Simulation summary

With r2SCAN, we obtain for Nb4C3 [#221] an α_sol (flat surface) of 43 %, a plasmonic quality factor −ε1/ε2 at 633 nm of 0.00, a spectral reflectance at 633 nm of 47 %, a T_vis (daylight, 10 nm thick film) of 25 %, a polarization-dependent reflectance difference (633 nm) of 0 points and a middle principal plasma frequency normalised by the highest of 1.
With r2SCAN, we obtain for ZrCuSi [Pnma] an α_sol (flat surface) of 49 %, a plasmonic quality factor −ε1/ε2 at 633 nm of 0.00 and a spectral reflectance at 633 nm of 49 %.
Calculations on SrPtZn [#62] with r2SCAN+rVV10 yield an α_sol (flat surface) of 44 %, a plasmonic quality factor −ε1/ε2 at 633 nm of 0.00, a spectral reflectance at 633 nm of 51 %, a T_vis (daylight, 10 nm thick film) of 25 % and a polarization-dependent reflectance difference (633 nm) of 7 points.
Calculations on Zr2Tl2Pb5C [P-3m1] with r2SCAN yield an α_sol (flat surface) of 28 %, a plasmonic quality factor −ε1/ε2 at 532 nm of 0.45, a spectral reflectance at 532 nm of 67 % and a T_vis (daylight, 10 nm thick film) of 15 %.
Calculations on Au2GaAl3 [R3m] with r2SCAN yield an α_sol (flat surface) of 30 %, a plasmonic quality factor −ε1/ε2 at 633 nm of 0.91, a spectral reflectance at 633 nm of 57 %, a T_vis (daylight, 10 nm thick film) of 55 %, a polarization-dependent reflectance difference (633 nm) of 0 points and a middle principal plasma frequency normalised by the highest of 1.
With r2SCAN, we obtain for FrHg2 [Imma] an α_sol (flat surface) of 61 %, a plasmonic quality factor −ε1/ε2 at 555 nm of 0.00, a spectral reflectance at 555 nm of 17 %, a T_vis (daylight, 10 nm thick film) of 71 %, a polarization-dependent reflectance difference (555 nm) of 7 points and a middle principal plasma frequency normalised by the highest of 0.78.
With r2SCAN, we obtain for TaNiP [#62] an α_sol (flat surface) of 46 %, a plasmonic quality factor −ε1/ε2 at 633 nm of 0.00, a spectral reflectance at 633 nm of 49 %, a T_vis (daylight, 10 nm thick film) of 25 % and a polarization-dependent reflectance difference (633 nm) of 2 points.
With r2SCAN+rVV10, we obtain for Zr2CS MAX phase [P63/mmc] an α_sol (flat surface) of 46 %, a plasmonic quality factor −ε1/ε2 at 1550 nm of 0.00, a spectral reflectance at 1550 nm of 65 % and a polarization-dependent reflectance difference (1550 nm) of 7 points.
With r2SCAN, we obtain for LiMg2Ga [#194] an α_sol (flat surface) of 40 %, a plasmonic quality factor −ε1/ε2 at 250 nm of 2.53, a spectral reflectance at 250 nm of 78 % and a T_vis (daylight, 10 nm thick film) of 12 %.
Calculations on PdCu2Al6 [#189] with r2SCAN yield an α_sol (flat surface) of 27 %, a plasmonic quality factor −ε1/ε2 at 532 nm of 0.37, a spectral reflectance at 532 nm of 66 % and a T_vis (daylight, 10 nm thick film) of 16 %.
Calculations on Sr3Al4Ge4 [#71] with r2SCAN yield an α_sol (flat surface) of 46 %, a plasmonic quality factor −ε1/ε2 at 300 nm of 0.38, a spectral reflectance at 300 nm of 53 %, a T_vis (daylight, 10 nm thick film) of 31 % and a polarization-dependent reflectance difference (300 nm) of 20 points.
Calculations on Li5Hg2Bi5 [#99] with r2SCAN+rVV10 yield an α_sol (flat surface) of 24 %, a plasmonic quality factor −ε1/ε2 at 633 nm of 2.05, a spectral reflectance at 633 nm of 70 %, a T_vis (daylight, 10 nm thick film) of 42 % and a polarization-dependent reflectance difference (633 nm) of 57 points.
Calculations on MgIn2Te [#123] with r2SCAN+rVV10 yield an α_sol (flat surface) of 33 %, a plasmonic quality factor −ε1/ε2 at 633 nm of 0.09, a spectral reflectance at 633 nm of 63 %, a T_vis (daylight, 10 nm thick film) of 25 % and a polarization-dependent reflectance difference (633 nm) of 23 points.
With r2SCAN, we obtain for SrMgHg2 [#123] an α_sol (flat surface) of 24 %, a plasmonic quality factor −ε1/ε2 at 633 nm of 1.81, a spectral reflectance at 633 nm of 80 %, a T_vis (daylight, 10 nm thick film) of 43 % and a polarization-dependent reflectance difference (633 nm) of 6 points.
Calculations on Nb2Se3 [#11] with r2SCAN yield an α_sol (flat surface) of 59 %, a T_vis (daylight, 200 nm thick film) of 0.0 %, a spectral reflectance at 633 nm of 39 %, a plasmonic quality factor −ε1/ε2 at 633 nm of 0.00 and a polarization-dependent reflectance difference (633 nm) of 3 points.
Calculations on BaNiP [#187] with r2SCAN yield an α_sol (flat surface) of 49 %, a plasmonic quality factor −ε1/ε2 at 633 nm of 0.15, a spectral reflectance at 633 nm of 56 %, a T_vis (daylight, 10 nm thick film) of 58 % and a polarization-dependent reflectance difference (633 nm) of 35 points.
Calculations on Mg6AuGa2 [#190] with r2SCAN yield an α_sol (flat surface) of 24 %, a plasmonic quality factor −ε1/ε2 at 300 nm of 2.32, a spectral reflectance at 300 nm of 78 %, a T_vis (daylight, 10 nm thick film) of 15 %, a polarization-dependent reflectance difference (300 nm) of 3 points and a middle principal plasma frequency normalised by the highest of 1.
With r2SCAN, we obtain for CaPtSi [#62] an α_sol (flat surface) of 41 %, a plasmonic quality factor −ε1/ε2 at 633 nm of 0.57, a spectral reflectance at 633 nm of 58 % and a T_vis (daylight, 10 nm thick film) of 45 %.
Calculations on CuIr2Te4 [#10] with r2SCAN yield an α_sol (flat surface) of 49 %, a T_vis (daylight, 200 nm thick film) of 0.0 % and a middle principal plasma frequency normalised by the highest of 0.96.
Calculations on CaPdAg [#62] with r2SCAN yield an α_sol (flat surface) of 39 %, a plasmonic quality factor −ε1/ε2 at 633 nm of 0.66, a spectral reflectance at 633 nm of 60 % and a T_vis (daylight, 10 nm thick film) of 42 %.
Calculations on TaSeS [#186] with r2SCAN yield an α_sol (flat surface) of 69 %, a plasmonic quality factor −ε1/ε2 at 633 nm of 0.00, a spectral reflectance at 633 nm of 24 % and a T_vis (daylight, 10 nm thick film) of 71 %.
Calculations on SrPt2Si2 [#139] with r2SCAN yield an α_sol (flat surface) of 36 %, a plasmonic quality factor −ε1/ε2 at 800 nm of 1.38, a spectral reflectance at 800 nm of 76 %, a T_vis (daylight, 10 nm thick film) of 48 %, a polarization-dependent reflectance difference (800 nm) of 0 points and a middle principal plasma frequency normalised by the highest of 1.
Calculations on LiMg2Au [#194] with r2SCAN yield an α_sol (flat surface) of 30 %, a plasmonic quality factor −ε1/ε2 at 633 nm of 0.44, a spectral reflectance at 633 nm of 59 %, a T_vis (daylight, 10 nm thick film) of 29 %, a polarization-dependent reflectance difference (633 nm) of 13 points and a middle principal plasma frequency normalised by the highest of 0.88.
Calculations on MgPd2Sn2 [#115] with r2SCAN yield an α_sol (flat surface) of 20 %, a plasmonic quality factor −ε1/ε2 at 555 nm of 2.49, a spectral reflectance at 555 nm of 84 %, a T_vis (daylight, 10 nm thick film) of 46 % and a polarization-dependent reflectance difference (555 nm) of 4 points.